Simulation summary

Task: estimate the r²SCAN result for Pt₇Zn [Fm-3m, No. 225].
Answer: formation enthalpy -0.21 eV per atom

Q: What does RPBE give for the (010) surface of ScNi4Ge [Cmmm]?
A: The DFT-RPBE adsorption energy E_ad of molecularly adsorbed N₂ is -0.20 eV.